According to r2SCAN0, triclinic SnGe$_{2}$C$_{3}$Si$_{2}$ (P1) (+2.4% isotropic strain within the (001) plane) has a theoretical lowest direct bandgap of 1.263 eV.
According to DFT (PBEsol), triclinic CrAs$_{2}$S$_{4}$ (P$\bar{1}$) has a largest on-site spin moment of 2.987 Bohr magnetons.
According to TM, Ta6FeP2 (P-62m) has an atomic volume of 15 Å³ per atom.
At the DFT (r2SCAN) level, In3Al2B2N7 (I4mm) (at 6 GPa) shows an a-axis length of 3.182 Å, a lattice parameter c of 27.46 Å, a D$_{calc}$ of 6.190 g/cm^3, an avg. NN distance r$_{NN}$ of 1.779 Å, a minimum first-shell coordination distance d$_{min}$ of B of 1.364 Å and a longest B–X distance (X = first-shell neighbor) of 1.558 Å.
According to DFT (r2SCAN), trigonal PtGe$_{4}$ (P3$_{1}$21) has an E$_{f}$ of -0.1 eV/atom.
At the DFT-LDA level, tetragonal Zr$_{2}$Si (I4/mcm) (uniaxial ε_[110] = +2.4%, ε$_{⊥}$ = 0) shows a density of states within about 0.2 eV of the Fermi energy of 0.536 states/eV per atom.
At the SevenNet-l3i5+D3(BJ) (machine-learned potential) level, monoclinic C$_{2}$H$_{6}$Cl$_{2}$SSe (P2$_{1}$) (remark: doubtful: it relaxed to a cell whose proportions differ from the given one's by over 8%) shows an E$_{f}$ of -0.3 eV/atom.
At the GFN1-xTB (tight binding) level, In8P7As (Fmm2) shows a polycrystalline shear modulus in the Voigt-Reuss-Hill approximation of 23.94 GPa, a Hill Young's modulus E$_{H}$ of 64.05 GPa, a VRH Poisson's ratio of 0.338, a Vickers hardness H$_{V}$ from an empirical formula of 3.615 GPa, a polycrystalline longitudinal sound velocity of 4.562 km s⁻¹ and a polycrystalline shear wave velocity of 2.260 km s⁻¹.
According to MACE-MPA-0 (machine-learned potential), trigonal CaSbAsO$_{6}$ (P312) has a bulk modulus B of 109 GPa.
At the DFT (r2SCAN) level, corundum-type Ga$_{2}$O$_{3}$ shows a median of the energy distribution of optical transitions of 10.64 eV.
According to PET-MAD-S 1.6 (machine-learned potential), orthorhombic Ti$_{3}$Mo (Cmcm) (remark: doubtful: it relaxed to a cell whose proportions differ from the given one's by over 8%) has a wavenumber of the lowest-lying optical phonon at the Brillouin zone centre (negative if imaginary) of 109.1 1/cm.
According to hybrid DFT (HSE06), tetragonal ordered K$_{0.75}$Na$_{0.25}$Cl$_{2}$F (I4/mmm) has an electron effective mass of 0.62 m_e.